Calculated properties

r2SCAN+rVV10 predicts that the etch step *Cu + *H → CuH(g) (the Cu is an adatom, and takes H from the terrace) on Cu(100) with 1.0 H/nm² on the terrace (surface area of 1.01 nm² per cell) has a ZPE correction to the activation energy of -0.01 eV and a ZPE correction to the reaction energy toward the non-interacting products of -0.02 eV.
rev-vdW-DF2 predicts that an ordered monolayer of the alkyne C14H26 (R-C≡CH → RCC* + ½ H2, R = dodecyl) on bare Co(0001) surface (molecular coverage 4.76 nm⁻², 1 per periodic cell) (remark: not checked against measurements) has a SAM formation energy per molecule vs the unfunctionalized surface and gas-phase precursor (negative if exothermic) of -3.00 eV, a monolayer formation energy per unit area from the uncoated surface and the gas (negative if favourable) of -14.3 eV/nm² and a WF of the uncoated surface of 5.22 eV.
DFT-PBEsol predicts that polar orthorhombic (Pca21) Hf0.5Zr0.5O2 with Y on 3.12% of the cation sites, Ga on 3.12% of the cation sites and compensating vacancies on 1.56% of the O sites (stress-free, one quasi-random Hf15Zr15YGaO63 cell) (remark: not checked against measurements) has a unit-cell parameter a of 5.237 Å, a cell parameter b of 5.041 Å and a c-axis lattice parameter of 5.069 Å.
ωB97M(2)//PBE0-D3(BJ) gives the gas-phase reaction Mo(CH2CHCH2)4 → Mo(CH2CHCH2)2(CH2CHCH) + CH3CHCH2 (remark: the same calculation in ωB97M-V missed its lab check on main-group barriers) an Eyring activation enthalpy at 298 K (single step) of 235.8 kJ/mol.
rev-vdW-DF2//r2SCAN+rVV10 gives the reaction RuO4 → RuO3* + O* at a full inhibitor layer of acetylacetone (enol) (bound by Hacac → C5H7O2* + ½ H2; 3.4 per nm²), less one molecule per cell, on clean TiN(100) surface (A = 1.78 nm² per cell) (remark: not checked against measurements; from a constrained structure, not a true saddle; its electronic state is in doubt; other bonds change too) a saddle-point energy relative to the isolated reactants of -5.54 eV and a ΔE_TS, inhibited minus uninhibited surface, each at its best site of 0.08 eV.
DFT-r2SCAN gives an In atom (bonded to 5 O; to 6 O without the defect; 2.34 Å from the defect) at an O vacancy (charge 0; the missing O was bonded to 4 In; nearest metals In at 1.8 Å, In at 2.2 Å, In at 2.3 Å, In at 2.5 Å and In at 3.7 Å) in non-crystalline In–Ga–Zn oxide with [In]:[Ga]:[Zn] = 5:1:3 (remark: not checked against measurements; a learned potential made the glass; with the core hole its sign may differ) an initial-state ΔBE(In 1s) vs. the In mean in the defect-free film of 0.07 eV and an initial-state In 1s core-level binding energy shift relative to the same atom in the defect-free structure of 0.28 eV.
rev-vdW-DF2 predicts that a vacancy of Mo in free-standing monolayer MoSSe (Janus 2H) (remark: such values missed their lab check) has an E(0/1+) - E_VBM of 0.01 eV, an E_CBM - E(0/1+) of 1.60 eV, a charge-state transition energy E(+1/0) on the absolute vacuum scale of -5.85 eV, an E(1−/0) - E_VBM of 1.01 eV, an E_CBM - E(1−/0) of 0.61 eV and a charge-state transition energy E(0/-1) on the absolute vacuum scale of -4.86 eV.
DFT-PBEsol gives calcium-doped ZrO2 in the polar Pca2_1 phase, Ca on 3.12% of cation sites with compensating V_O on 1.56% of O sites ((001) film, +3% biaxial strain, Zr31CaO63 SQS cell, homogeneous polarization switching via Pbcm with O crossing the cation planes) (remark: the same calculation in r2SCAN+rVV10 missed its lab check; real films switch at far lower fields) an intrinsic coercive field from the maximum slope of the switching path, forward of 14.5 MV/cm and an intrinsic coercive field from the maximum slope of the switching path, backward of 14.4 MV/cm.
r2SCAN-D4//ωB97X-D3(BJ) gives Br atom loss from gaseous HfBr2 to form HfBr (remark: not checked against measurements; includes a large, rough spin-orbit shift) a bond cleavage energy at 0 K of 4.78 eV.
HSE06 ΔSCF on r2SCAN geometries gives an O atom (of a hydroxyl; neighbours Zn at 1.97 Å (which has 4 O), Zn at 2.17 Å (4 O), In at 2.20 Å (5 O); H at 0.970 Å; 0.97 Å from the defect) at interstitial H (charge +1; as a hydroxyl; nearest metals Zn at 2.4 Å, In at 2.6 Å, Zn at 2.6 Å, Zn at 2.8 Å and In at 2.9 Å) in amorphous InGaZnO4 of low density (5.24 g/cm³) (remark: a learned potential made the glass; without the cell's charged background, about 0.2 eV higher per unit of positive charge) an O 1s chemical shift in binding energy, referenced to the average of all O sites in the defect-free film of 2.23 eV.
r2SCAN-D4//ωB97X-D3(BJ) gives the gas-phase ion-pair formation e⁻ + SiF2BrI → SiFBrI⁺ + F⁻ + e⁻ (remark: not checked against measurements) an E_th (thermochemical, 0 K) of 10.91 eV.
scalar-relativistic ωB97M-V predicts that the Ge–Lu pair (neutral atoms, isolated) (state: lowest found, energy reference: free atoms) (remark: not checked against measurements) has a potential energy of interaction with the atoms 0.35 Å apart of 7956.5 eV, a potential energy of interaction with the atoms 0.4 Å apart of 5362.8 eV, a potential energy of interaction with the atoms 0.45 Å apart of 3750.7 eV, a potential energy of interaction with the atoms 0.5 Å apart of 2694.4 eV, a potential energy of interaction with the atoms 0.6 Å apart of 1444.7 eV and a potential energy of interaction with the atoms 0.7 Å apart of 790.7 eV.
r2SCAN+rVV10 predicts that Ti-substituted Pca2₁ ZrO2, 6.25% of cation sites (ε_xx = ε_yy = 0% referred to the polar phase's (111) plane, this phase's own lowest-energy orientation, one SQS realization, Zr30Ti2O64) has a mean atomic charge of Ti from Bader analysis of 2.35 e, a mean atomic charge of Zr from Bader analysis of 2.69 e and a mean atomic charge of O from Bader analysis of -1.33 e.
r2SCAN+rVV10 predicts that N adsorbed on Si(100)-(2×1):H, one H per dimer atom (adsorbate density 0.85 nm^-2) (remark: the gap nearly closes, so it's sensitive to the cell and method; a bond of the surface opens) has a surface deformation energy of 1.24 eV, an interaction energy between the distorted adsorbate and distorted surface of -5.80 eV, a nonlocal dispersion contribution to the adsorption energy of -0.07 eV, a ΔZPE of adsorption of 0.09 eV and a highest harmonic ν̃ of the adsorbate of 1095 cm⁻¹.
r2SCAN+rVV10 gives SiMe(OMe)3 adsorbed on hydroxylated α-Al2O3(0001), with 15.3 bridging OH per nm² (molecular adsorbate, areal density 0.73 nm⁻²) (remark: not checked against measurements) an adsorption energy (negative if bound) of -0.86 eV.
r2SCAN-D4//ωB97X-D3(BJ) gives dissociative electron attachment to gas-phase ReO3Br yielding O⁻ and ReO2Br (remark: not checked against measurements) an E_th (thermochemical, 0 K) of 4.93 eV.
PBE0-D3(BJ)//ωB97X-D3(BJ) predicts that the gas-phase reaction e + GeCl3 → GeCl2 + Cl⁺ + 2e (remark: not checked against measurements) has an E_th (thermochemical, 0 K) of 15.00 eV.
optB88-vdW//r2SCAN+rVV10 gives Mo(CO)6 adsorbed on a full inhibitor layer of ethanol (bound by EtOH → C2H5O* + ½ H2; 6.7 per nm²), less one molecule per cell, on bare W(110) (1.48 nm² cell) (remark: not checked against measurements; the reference layer relaxed to a lower form) an energy of molecular adsorption, with negative values meaning bound of -0.41 eV.
LAK on r2SCAN geometries gives Pb-substituted Ge (Fd-3m, dopant site fraction 3.12%, dopant density 1.4×10²¹ cm⁻³) (periodic neutral impurities, r2SCAN lattice of the undoped host, spin-orbit coupling neglected, conduction band minimum taken at the L point) (remark: the same calculation in HSE06 missed its lab check) a calculated doping-induced band gap change between the host-like band edges of -0.093 eV.
transition-state theory on rev-vdW-DF2//r2SCAN+rVV10 gives the reaction Ru(tmm)(CO)3 → Ru(tmm)(CO)2* + CO (Ru(tmm)(CO)3 = tricarbonyl(trimethylenemethane)ruthenium) at a full inhibitor layer of (dimethylamino)trimethylsilane (bound by SiMe3(NMe2) + H* → SiC3H9* + C2H7N; 3.0 per nm²) on hydroxylated m-ZrO2(-111) with 4.5 × 10¹⁴ bridging OH/cm² (1.33 nm² supercell, gas pressure 10 Pa) (remark: not checked against measurements; from a constrained structure, not a true saddle; with estimated vibrations) an Arrhenius activation energy of the reaction from the adsorbed state at 250 °C of 4.21 eV, a decadic logarithm of the rate coefficient in s⁻¹ for reaction out of the adsorbed state at 250 °C of -27.7 and a log10 of the reactive sticking probability at 250 °C of -42.6.
r2SCAN-D4/SMD//B3LYP-D4 predicts that the aqueous-phase reaction in which HO2⁻ oxidizes the Ge-Ge bond of the germanium model cluster GeH(GeH3)2-GeH3 (concerted oxidation with 3 additional explicit waters, etchant concentration 1 mol L⁻¹) (remark: this method missed its lab check; ωB97M-V's barriers for Ge and SiGe are far above those from measured etch rates) has a ΔG‡(25 °C, largest rise from reactants or any earlier minimum) of 81.2 kJ/mol and a log10 of the Eyring rate constant per bond (s⁻¹) at 25 °C and 1 M etchant of -1.4.
r2SCAN+rVV10 gives the reaction Cl(g) → Cl(surface) on Cl-covered cubic TaN(100) at a coverage of 15.6 Cl atoms/nm², starting from the clean surface (surface area of 0.77 nm² per cell) (remark: not checked against measurements; a rebuilt layer, which a real surface needn't reach; r2SCAN+rVV10's magnetism here may be an artefact; the slab may be too thin; the starting surface has a lower form) an integral reaction energy at this coverage, averaged from zero coverage of -3.72 eV.
HSE06-D3(BJ)//r2SCAN+rVV10 gives a neutral Ga atom on Ge's site in Cl-covered Ge(001)-2×1 (1.28 nm² cell) (remark: r2SCAN+rVV10 missed its lab check) a ΔE(9→top), negative when favorable of -0.21 eV, an E_seg(9→2), negative = favourable of 0.11 eV, a third-layer segregation energy between the dimer rows, referenced to the ninth layer, negative if favourable of -0.13 eV, a ΔE_seg (L9 → L3, sub-dimer-row site), <0 favourable of 0.21 eV, an E_seg(9→4), inter-row site, negative = favourable of -0.06 eV and an E_seg, 9th → 4th layer, under a dimer row (negative if favorable) of 0.12 eV.
DFT-r2SCAN predicts that a self-trapped-hole peroxide center with net charge +2 in amorphous In-Zn mixed oxide ([In]:[Zn] = 2:1) (on atoms within a few Å of an O site at the top of the valence band, originally bonded to Zn at 1.98 Å, Zn at 1.98 Å, In at 2.09 Å, In at 2.21 Å, Fermi level at the conduction band minimum, against the perfect film) (remark: a learned potential made the glass; not checked against measurements, and a related check on crystals missed; one site in one model; the holes would rather be in the valence band) has an energy required to form the defect in charge state +2 of 2.09 eV.
LDA on r2SCAN+rVV10 geometries predicts that an unsupported (10-10) nanosheet of 6 cation layers taken from the wurtzite polymorph of GaN (P6_3mc) (2×1 in-plane cell, uptake of 5 H2O per face per 33 Å²) (remark: not checked against measurements) has an energy with respect to bulk wurtzite (P63mc) and gas-phase H2O at 0 K of -367.6 meV per cation.
PBEsol + Boltzmann transport with a constant relaxation time gives cubic perovskite BaNbO3 (Pm-3m, #221) (DFT-r2SCAN optimised crystal structure) (remark: the same calculation in r2SCAN missed its lab check on Hall coefficients for a constant mean free path) an initial slope dρ_H/dB of the ordinary Hall resistivity at 295 K (negative if electron-like) of -3.18 ×10⁻¹⁰ m³/C.
r2SCAN+rVV10 predicts that a free-standing (010) slab of polar orthorhombic (Pca21) Hf0.5Zr0.5O2 with 6 cation layers (P ∥ c, alt. Hf/Zr planes, O swapped for 2 F on both sides, 2× per side per 27 Å²) (remark: not checked against measurements; it may have no barrier to the lower form; only metastable) has a ratio of mid-film to bulk polar displacement along the bulk polar direction of 64 %, an in-plane polar displacement of cations relative to anions at the film centre (magnitude) of 0.185 Å and an unsigned cation–anion polar displacement along the film normal at mid-thickness of 0.000 Å.
ωB97X-D3(BJ) gives gaseous LaMe3 (name: trimethyllanthanum) a distance from the lanthanum centre to a ligand carbon atom of 2.490 Å, a smallest C–La–C bond angle of 108 degrees and a largest C–La–C bond angle of 109 degrees.
DFT-r2SCAN predicts that Pd(ads) on the MnP-type PdSi(011) surface (Si termination) (ideal bulk truncation, energetically most favorable termination) (remark: not checked against measurements; this ideal face wouldn't be stable in equilibrium) has an effective formation energy at 300 °C relative to the stoichiometric bulk crystal of 1.23 eV.
ωB97M-V//ωB97X-D3(BJ) gives the gas-phase ion-pair formation e⁻ + Ir(MeCp)(C2H4) → Ir(C2H4)⁺ + MeCp⁻ + e⁻ (remark: not checked against measurements) an E_th (thermochemical, 0 K) of 9.74 eV.
RPBE//rev-vdW-DF2 gives the reaction Mo(CH2CHCH2)Cp(CO)2* + H* → MoCp(CO)2* + CH3CHCH2* on Mo(321) (remark: this method puts whole depositions too far uphill) a reaction energy at infinite separation of the adsorbed species of -0.87 eV.
HSE06 ΔSCF on r2SCAN geometries gives a Zn atom (neighbours O at 1.92, 2.07, 2.10 and 2.22 Å; H at 1.76 Å; nearest metal In at 2.78 Å; 1.64 Å from the defect) at an O vacancy holding one H (charge -1; as H on metal; the missing O was bonded to 3 In and 1 Zn; nearest metals Zn at 1.6 Å, In at 2.1 Å, In at 2.2 Å, In at 3.6 Å and In at 3.7 Å) in amorphous In-Ga-Zn oxide (In:Ga:Zn = 4:1:1) (remark: not checked against measurements; a learned potential made the glass; it may ionize in a larger cell; metals trap two of the electrons, and in HSE06 such forms are almost never as stable as charge +1; includes a lasting rearrangement of the glass; without the cell's charged background, about 0.2 eV higher per unit of positive charge) a Zn 2p chemical shift in binding energy, referenced to the average of all Zn sites in the defect-free film of 0.52 eV.